Calculated properties

| formula | symmetry | system | functional | remark | result |
|---|---|---|---|---|---|
| Al₇BN₈ | Cm, #8 | Pt_Al center, chemically ordered alloy, 4b site, 4 N neighbors, mean bond length 1.90 Å | G₀W₀@r2SCAN + r2SCAN relaxation energies | spin-orbit coupling matters here, and is left out; less sure for a partly filled d or f shell; the host's gap may be too narrow; not converged with the cell's size; not checked against measurements | ε(1+/2+) − E_v 0.77 eV; ε(0/1+) − E_v 2.32 eV; ε(1-/0) − E_v 2.91 eV; ε(2-/1-) − E_v 3.71 eV |
| MgAl2O4 spinel | Fd-3m | interstitial Au | r2SCAN with HSE06 band edges | a lower state may be missing; spin-orbit coupling matters here, and is left out; less sure for a partly filled d or f shell; the host's gap may be too narrow | ε(1+/2+) − E_v 1.76 eV; E_c − ε(1+/2+) 5.42 eV; ε(1-/1+) − E_v 5.47 eV; E_c − ε(1-/1+) 1.71 eV |
| rutile TiO2 | P42/mnm | interstitial Mo | r2SCAN with HSE06 band edges | a lower state may be missing; less sure for a partly filled d or f shell; the host's gap is unsure; the guest may have taken a host atom's site | ε(2+/4+) − E_v 2.60 eV; E_c − ε(2+/4+) 0.78 eV |
| Si (elemental silicon) | - | Ga_Si-In_Si associate, total magnetization (μB): 1 for q = -1, 0 for q = -2 | HISS | the pair isn't bound at some charges; this method missed its lab check | ε(2-/1-) − E_v 1.30 eV; E_c − ε(2-/1-) 0.12 eV |
| PbZrO3 | Pbam | interstitial Ag | HSE06 hybrid DFT | a lower state may be missing; the carriers may be the host's own; less sure for a partly filled d or f shell; the host's gap is unsure; this method missed its lab check | ε(1+/3+) − E_v 0.69 eV; E_c − ε(1+/3+) 3.23 eV; ε(1-/1+) − E_v 3.40 eV; E_c − ε(1-/1+) 0.53 eV |
| Al₄Sb₃As | P-43m, #215 | B_Sb center, ordered phase of the alloy | HSE06 hybrid DFT | not converged with the cell's size; spin-orbit coupling matters here, and is left out | ε(2-/1-) − E_v 0.33 eV; E_c − ε(2-/1-) 1.09 eV |
| BN | F-43m | N on B's site, net spin 1 μB at charge -1 and 0 μB at charge -2, in a metastable form at charge -2 | HSE06 hybrid DFT | - | ε(2-/1-) − E_v 5.42 eV; E_c − ε(2-/1-) 0.36 eV |
| excess Rh atom in non-crystalline AlN | - | averaged over the lowest-energy site in each cell | r2SCAN meta-GGA | not checked against measurements; a learned potential made the glass | ε(0/1+) − E_v 1.01 eV; ε(1-/0) − E_v 1.27 eV |
| ZnO (zinc monoxide) | - | Pb_Zn center, total magnetization (μB): 1 for q = +1, 0 for q = 0 | DD-r2SCAN | - | ε(0/1+) − E_v 1.89 eV; E_c − ε(0/1+) 1.46 eV |
| baddeleyite-type hafnium dioxide | - | N_O-Ta_Hf associate, O site surrounded by 3 Hf atoms averaging 2.08 Å away, m_tot(q = +3) = 1 μB, m_tot(q = +2) = 0 μB, q = +2 not in its ground-state configuration | HISS | one charge is never the lowest (negative U); the pair isn't bound at some charges; this method missed its lab check | ε(2+/3+) − E_v 2.38 eV; E_c − ε(2+/3+) 4.19 eV |
| galena (lead sulphide) | Fm-3m, #225 | C_S center | DD-RSH-CAM | spin-orbit coupling matters here, and is left out; a charge may not be stable; this method missed its lab check | ε(3+/4+) − E_v 0.00 eV; E_c − ε(3+/4+) 0.59 eV |
| Ga3AlP4 | P-43m | Ca on Al's site, an ordered alloy | DD-RSH-CAM | not converged with the cell's size; this method missed its lab check | ε(1-/0) − E_v 0.39 eV; E_c − ε(1-/0) 1.98 eV |
| alpha-quartz SiO2 | P3221 | Tc on Si's site, net spin 3 μB at charge -2 and 4 μB at charge -3, in a metastable form at charge -2 | HISS | an unsure charge correction; this method missed its lab check | ε(3-/2-) − E_v 7.90 eV; E_c − ε(3-/2-) 1.08 eV |
| InP (indium monophosphide) | - | Be_In-V_P associate, ground-state configuration in each charge state | HSE06 hybrid DFT | - | ε(0/2+) − E_v 0.52 eV; shift per unit pressure of the (+2/0) defect level measured from the valence band edge, E_T − E_V -101 meV/GPa; pressure coefficient of the energy separation from the (+2/0) level up to the CBM 190 meV/GPa |
| excess Ti atom in non-crystalline Al₃O₃N | - | averaged over the lowest-energy site in each cell | PBEsol on r2SCAN geometries | not checked against measurements; a learned potential made the glass; charge or spin leaves the guest in some cells | ε(0/1+) − E_v 2.80 eV |
| zinc-blende CdTe | F-43m | interstitial K | r2SCAN+rVV10 with HSE06 band edges + a hydrogenic model with r2SCAN's band mass | a lower state may be missing; spin-orbit coupling matters here, and is left out | ε(0/1+) − E_v 1.56 eV; E_c − ε(0/1+) 0.01 eV |